DFT results

At the PBE0 level, Mg2Ag4SnGeSe8 in #5 (remark: doubtful: it includes the strain energy of another functional's geometry) shows an energy of mixing from MgAg2GeSe4 and MgAg2SnSe4 in the I-4 structure of 2.402 meV/atom.